We ran r2SCAN on MgNb5Rh6 [P2/m, no. 10] and found that its mean Bader charge (Mg) is 1.58 e, its mean Bader charge (Nb) is 1.11 e and its mean Bader charge (Rh) is -1.19 e.
When PbPtPuO6 [P-31c, no. 163] is calculated with r2SCAN, the mean Bader charge (Pb) is 1.57 e, the mean Bader charge (Pt) is 1.62 e, the mean Bader charge (Pu) is 2.59 e and the mean Bader charge (O) is -0.96 e.